h-BN, O–N complex (O_{N}–N_{B}), at the measured lattice, charge -1, Cs symmetry, atom: the defect's N, with 2 N as neighbours | r2SCAN meta-GGA | interbond angle N–N–N 110 °